Formula, Symmetry, System, Functional, Strain energy per atom [meV/atom], ⟨σ_∥⟩ (tension positive) [GPa]
HfPdSi, #62, (001) in-plane biaxial strain of +1.5%, DFT-PBEsol, 6.998, 4.726
Sc4C3, #220, (110) in-plane biaxial strain of -0.8%, r²SCAN-L, 1.547, -1.916